{"compound": "tetragonal SrPbTi₂O₆", "space_group": "No. 121", "method": "PBE", "remark": "doubtful: the cell and its end members may not have kept one structure", "mixing energy relative to SrTiO₃ and PbTiO₃ in the I4/mcm structure [meV atom⁻¹]": -0.487}